Simulation summary

| crystal | system | theory | remark | gas-phase electronic energy term in the Gibbs free energy barrier ΔG‡ at 25 °C [kJ mol⁻¹] | contribution of implicit solvation to the free energy of activation at 25 °C [kJ mol⁻¹] | ΔZPE‡ at 25 °C [kJ mol⁻¹] | thermal enthalpy part of the Gibbs energy barrier at 25 °C [kJ mol⁻¹] | −TΔS contribution to ΔG‡ at 25 °C [kJ mol⁻¹] |
|---|---|---|---|---|---|---|---|---|
| wet-etch reaction in which aqueous OH⁻ breaks the Si-Si bond of silicon modeled as a Si(SiH₃)₂(OH)-SiH₃ cluster | 1 further explicit water, etchant at 1 mol/L, associative path | ωB97M-V/SMD//B3LYP-D4 | this method missed its lab check; with so few waters the separated reactants lie too high, so the etchant seems too reactive | 38.1 | 10.5 | -0.6 | -4.3 | 12.1 |